First-principles data

formula & space group & theory & static dielectric constant κ \\
\hline
SrCd2F6 & #162 & r2SCAN+D3(BJ) & 8.7 \\